Computed values

formula; space group; method; E_f [eV/atom]; experimental value
Ca-Mg-Sn compound Ca3MgSn; #63; DFT-r2SCAN; -0.40; -
cesium silver americium bromide (Cs2AgAmBr6); #225; r2SCAN+rVV10; -1.69; -
europium platinum boride (EuPt4B); #191; DFT-r2SCAN; -0.76; -
lanthanum copper germanide (LaCu2Ge3); #139; DFT-r2SCAN; -0.43; -
BeVF4; Cmcm; r2SCAN+U; -3.22; -
V-Ni-Pt compound VNiPt; #59; DFT-r2SCAN; -0.42; -
AlPoAt; #14; r2SCAN+rVV10; -0.40; -
SrEuAu2Sb2; P-3m1; r2SCAN+rVV10; -0.99; -
BaSr2(PO4)2; #166; DFT-r2SCAN; -3.15; -
FeSi-type RhSi; -; DFT-r2SCAN; -0.81; formation enthalpy = -122.17 kJ/mol
calcium silver tantalum sulfide (CaAgTaS4); #63; r2SCAN+rVV10; -1.21; -
KHgP3O9; #19; DFT-r2SCAN; -2.11; -
Cs2NaEuBr6; Fm-3m; r2SCAN+rVV10; -1.96; -
InH4F; #15; r2SCAN+rVV10; -0.56; -
(N2H6)(BF4)2; #2; r2SCAN+rVV10; -1.94; -
C13H10ClFO3S2; #2; r2SCAN+rVV10; -0.26; -